Calculated properties

PBEsol gives the (11-20) surface of SrHfP2 [R3m] (11.5 Å film) a work function of 3.5 eV. HSE06 predicts that the (0 1 0) surface of monoclinic La₂PdGe₂ [C2/m, no. 12] (8.8 Å thick film) (remark: doubtful: it includes the strain energy of another functional's geometry) has a surface energy of 1.2 J/m2. HSE06 gives hexagonal MoNi₅ [P6̄2m, no. 189] (remark: doubtful: it includes the strain energy of another functional's geometry) a formation energy from the elements of 0.2 eV atom⁻¹. r²SCAN gives the (1 0 0) surface of tetragonal PtPb₂ [I4/mcm, no. 140] (13.9 Å thick film) a surface energy of 0.4 J/m2. MACE-MPA-0+D3(BJ) (machine-learned potential) gives tetragonal Be₂GeSiAs₄ [I4̄, no. 82] an average volume per atom of 19 Å³ per atom. r²SCAN gives a gallium-for-indium substitution (Ga_In) in L12 Ag₃In (substituted fraction x = 1/8) an a of 4.172 Å, an average bond length at the dopant site (12 nearest neighbors) of 2.912 Å and an atomic volume change ΔΩ/Ω_0 of -0.919 %. r²SCAN predicts that the (1 1 0) surface of monoclinic Ni₃Bi₂Te₂ [C2/m, no. 12] (11.3 Å thick film) has a calculated electronic band gap of 0.0 eV. PBEsol gives I substituting for Se (6-fold site) in a sheet of Bi2Se2Te (1 in 14) (remark: doubtful) a work function of 4.0 eV.